Simulation summary

Crystal & Symmetry & System & Functional & Remark & Result \\
\hline
cadmium beryllium selenide CdBe2Se3 & No. 9 & - & PBEsol & - & electron effective mass m* 0.19 m0 \\
MgLa2FeSe3S3 & R3 & - & PBEsol+SOC & - & calculated E_gap 0.0 eV \\
IrCu & P4/nmm & (101) surface, 10.1 Å film & HSE06 & - & DOS near EF (about ±0.2 eV) 0.569 states/eV per atom \\
Co4Se4BrCl3 & No. 1 & - & LDA & - & calculated E_gap 0.4 eV \\
zirconium titanium carbide ZrTi5C6 & No. 164 & neutral Ti vacancy (site 3 of 3), 48-atom cell, chemical potentials of the pure elements & r2SCAN & doubtful: the cell's symmetry or starting geometry may have kept it from a lower structure & formation energy 9.7 eV \\
hafnium aluminum boride Hf2AlB6 & No. 191 & (10-10) face, 13.9 Å slab & PBEsol & - & DOS near EF (about ±0.2 eV) 0.291 states/eV per atom \\
intermetallic CaIrGaAl & No. 12 & - & PET-OMAD-S (machine-learned potential) & - & bulk elastic modulus 58 GPa \\
infinite-layer LaNiO2 & - & - & r2SCAN & - & DOS near EF (about ±0.4 eV) 0.131 states/eV per atom; spin polarisation of the electronic states near the Fermi level 50.85 %; maximum atom-resolved spin moment 0.921 Bohr magnetons \\
intermetallic NiCuAl3(11-20) & No. 160 & 6.9 Å slab & HSE06 & - & workfunction 4.3 eV \\
intermetallic Au3AgSn2 & No. 63 & - & HSE12s & - & calculated E_gap 0.0 eV \\
Cs4TeHI & No. 107 & neutral antisite Te on the I sublattice, 35-atom supercell & PBEsol & doubtful & total spin magnetic moment of the cell 0.436 Bohr magnetons; maximum atom-resolved spin moment 0.068 Bohr magnetons \\
Ca2ZnNAs & No. 11 & - & HSE06 & - & average volume per atom 20 Å³ per atom \\
beta-iron disilicide & - & Co at the Fe position (site 2 of 2), 1 in every 8 substituted & GAM & doubtful & total spin magnetic moment of the cell 0.230 Bohr magnetons; maximum atom-resolved spin moment 0.079 Bohr magnetons \\
intermetallic RuPt4Pd3 & No. 139 & neutral Pd vacancy (next to 8 Pt and 4 Ru), 32-atom cell, chemical potentials of the pure elements & r²SCAN+SOC & doubtful: it includes the strain energy of another functional's geometry & formation energy 0.9 eV \\
intermetallic Nb6MoCr & No. 139 & Sb at the Cr position, 1 in every 4 substituted & PBEsol & - & DOS near EF (about ±0.4 eV) 1.024 states/eV per atom \\
Ba3SnO & Imma & neutral O vacancy, 30-atom cell, from the pure elements & BLYP+D3 & doubtful: it includes the strain energy of another functional's geometry & formation energy 7.2 eV \\
scandium indium aluminum nitride Sc3InAl2N6 & No. 47 & - & HSE06 & - & calculated maximum bandgap in the neighbourhood of the Fermi energy 1.914 eV; calculated highest occupied to lowest unoccupied eigenvalue gap 1.914 eV \\
barium palladium chloride BaPdCl4 & No. 60 & (010) face, 18.6 Å slab & PBEsol & - & conduction band minimum below the vacuum level 4.2 eV \\
AlNbO4 (aluminum niobate) & No. 15 & neutral antisite Nb on the Al sublattice, 24-atom cell, chemical potentials of the pure elements & MS1 & doubtful: it includes the strain energy of another functional's geometry & formation energy 3.0 eV \\
GaAlS2Se & No. 8 & - & MS-PBEl & - & calculated smallest direct gap 2.541 eV \\
strontium titanium nickel arsenide SrTiNiAs2 & No. 119 & (100) face, 5.9 Å slab & PBEsol & - & net magnetization 0.1 μ_B/atom \\
PtSe & R-3m & - & vdW-DF-cx & - & DOS near EF (about ±0.4 eV) 0.518 states/eV per atom \\
nickel copper telluride NiCuTe & No. 216 & (110) face, 8.2 Å slab & MACE-MPA-0 (machine-learned potential) & - & surface energy σ 0.6 J m⁻² \\
TbC3O6H3 & R3m & neutral O vacancy (3-fold site), 26-atom cell, from the pure elements & PBEsol & - & formation energy 5.3 eV \\